{"compound": "cubic niobium monotelluride", "space_group": "Fm-3m, no. 225", "system": "wavelength: 633, thickness: 10", "method": "r2SCAN, from the optical spectrum", "ħω_p (Drude) [eV]": 6.74}
{"compound": "Zr3AlC", "space_group": "Cmcm", "method": "r2SCAN, from the optical spectrum", "ħω_p (Drude) [eV]": 3.73}
{"compound": "BiThTe", "space_group": "P4/nmm", "method": "r2SCAN, from the optical spectrum", "ħω_p (Drude) [eV]": 4.42}
{"compound": "orthorhombic YMg2Ni", "space_group": "Cmcm, no. 63", "method": "r2SCAN, from the optical spectrum", "ħω_p (Drude) [eV]": 4.36}